Calculated properties

Within vdW-DF3-opt2, rhombohedral GaAuBi2 in R3m is found to have a density of states within about 0.2 eV of the Fermi level of 0.539 states/eV per atom and a mean Fermi velocity of 5.820 10⁵ m/s.
Within HSE06, rhombohedral KYSe2 in R3m is found to have a calculated smallest direct gap of 3.779 eV.
Within HSE06, orthorhombic Y2IrSi in Amm2 (remark: without LO-TO splitting) is found to have a highest zone-center phonon frequency of 336 cm-1.
Within PBEsol, cubic ScHfIrAg in F-43m is found to have an elastic Debye temperature of 234.4 K.
Within HSE06, Ti3S2Se3Te in P3m1 is found to have a density of states within about 0.2 eV of the Fermi level of 0.223 states/eV per atom.
Within PBEsol, monoclinic Mg2BeHgZn2Te6 in C2 (shear strain of +4.5% between the [100] and [010] directions) (remark: without LO-TO splitting) is found to have a highest zone-center phonon frequency of 443 cm-1.
Within LDA+SOC, trigonal Sc2GaAlN4 in P3m1 is found to have an elastic constant C13 of 133.2 GPa, an elastic constant C33 of 225.9 GPa, an elastic constant C44 of 58.92 GPa, a Poisson's ratio (Hill average) of 0.335, a longitudinal speed of sound in a polycrystal of 7.921 km/s and a transverse speed of sound in a polycrystal of 3.948 km/s.
Within r2SCAN, KTlPb2Cl6 in R3 (+1% biaxial strain in the (10-10) plane) is found to have a lowest optical phonon at the zone centre (negative if imaginary) of 38.54 cm⁻¹, a mean electronic relative permittivity of 3.502 and a long-wavelength refractive index (mean over directions) of 1.871.